At the DFT (PBEsol) level, CdHg₂STe₂ (C222, No. 21) shows a lowest optical phonon at the zone centre (negative if imaginary) of -31.88 cm⁻¹.

At the hybrid DFT (HSE06) level, L12 TiPd₃ (-3% [111] uniaxial strain) shows a lowest optical phonon at the zone centre (negative if imaginary) of 121.6 cm⁻¹.

At the MACE-MPA-0 (machine-learned potential) level, Li2AuInCl6 (R3) shows a lowest optical phonon at the zone centre (negative if imaginary) of 27.17 cm⁻¹.

According to EAM (force field), MoNi₃ (P6₃/mmc, No. 194) has a lowest optical phonon at the zone centre (negative if imaginary) of -91.02 cm⁻¹.

According to DFT (PBEsol), Ag2Al2Se3Te (C2) (-1% biaxial strain in the (001) plane) has a lowest optical phonon at the zone centre (negative if imaginary) of 21.90 cm⁻¹.

According to DFT (r2SCAN), m-ZrO₂ has a lowest optical phonon at the zone centre (negative if imaginary) of 102.7 cm⁻¹, a mean lattice thermal conductivity at 300 K of 10.49 W/(m K) and a mean lattice thermal conductivity at 300 K with a single isotope of each element of 10.60 W/(m K). Measurements on ZrO2 (P21/c) find a thermal conductivity of 7.1 W/(m K) (monoclinic, ceramic, 298 K, undoped).

At the DFT (PBEsol) level, Ba₂ZrSnO₆ (Fm-3m, No. 225) shows a lowest optical phonon at the zone centre (negative if imaginary) of 35.08 cm⁻¹.

According to DFT (r2SCAN), LaYO₄ (P1, No. 1) has a lowest optical phonon at the zone centre (negative if imaginary) of 121.9 cm⁻¹, a mean electronic relative permittivity of 3.992 and a long-wavelength refractive index (mean over directions) of 1.998.

At the optB86b-vdW level, L12 PtPd₃ (Pm-3m, No. 221) ((001) in-plane biaxial strain of -3%) shows a lowest optical phonon at the zone centre (negative if imaginary) of 125.5 cm⁻¹.

According to DFT (r2SCAN), SnTiSi₂O₇ (C2, No. 5) has a lowest optical phonon at the zone centre (negative if imaginary) of 15.14 cm⁻¹, a mean electronic relative permittivity of 4.991 and a long-wavelength refractive index (mean over directions) of 2.234.

At the MACE-MPA-0 (machine-learned potential) level, Zn2Hg2STe3 (R3m) shows a lowest optical phonon at the zone centre (negative if imaginary) of 22.03 cm⁻¹.

According to PET-OMat-S (machine-learned potential), Pd₂FeAu (P4/mmm, No. 123) has a lowest optical phonon at the zone centre (negative if imaginary) of 76.79 cm⁻¹.